PET-OMat-S (machine-learned potential) run on Ta6OsRu [P4/mmm] finished: Ta₃Ru–Ta₃Os mixing energy (P4/mmm endmembers as reference) = -1.859 meV atom⁻¹